Calculated properties

Crystal & System & Theory & Remark & Total spin-up minus spin-down population of the Al atoms [electrons] & Total spin-up minus spin-down population of the H atoms [electrons] & Total spin-up minus spin-down population of the O atoms [electrons] \\
\hline
α-alumina & complex of an interstitial H atom and an interstitial H atom, defect charge +1, electron spin 1/2, point symmetry ~C1 & PBEsol on HSE06 geometries & this charge is never the stable one & 0.02 & 0.52 & 0.46 \\